Calculations on the reaction O-[C3H9Si]* + MoOCl4 → O-MoOCl3* + [C3H9Si]Cl at a full inhibitor layer of (dimethylamino)trimethylsilane (bound by SiMe3(NMe2) + H* → SiC3H9* + C2H7N; 2.8 per nm²), less one molecule per cell, on a-SiO2 with an OH site density of 4.1 sites/nm² (1.45 nm² supercell, gas pressure 10 Pa) with transition-state theory on r²SCAN+rVV10 (remark: not checked against measurements; from a constrained structure, not a true saddle; one patch of a glass that a learned potential made; the slab has a lower form; with estimated vibrations) yield a log10 of net reaction events per site per second at 250 °C, disregarding competing reactions of -14.0, a log10 of net reaction events per site per second at 400 °C, disregarding competing reactions of -11.0 and a log10 of net reaction events per site per second at 550 °C, disregarding competing reactions of -9.0.

With transition-state theory on optB88-vdW//r²SCAN+rVV10, we obtain for the reaction MoO2Cl2 → MoO2Cl2* (between the inhibitors) at a full inhibitor layer of pivalic acid (bound by tBuCOOH → C5H9O2* + ½ H2; 3.9 per nm²), less one molecule per cell, on TiN(100) (clean surface) (1.78 nm² supercell, gas pressure 10 Pa) (remark: not checked against measurements; from a constrained structure, not a true saddle; the adsorbed precursor is ionized, so this holds only at about one per cell; the top may be a constrained point on the way into the layer; with estimated vibrations) a log10 of net reaction events per site per second at 250 °C, disregarding competing reactions of 0.7, a log10 of net reaction events per site per second at 400 °C, disregarding competing reactions of 0.2 and a log10 of net reaction events per site per second at 550 °C, disregarding competing reactions of -0.2.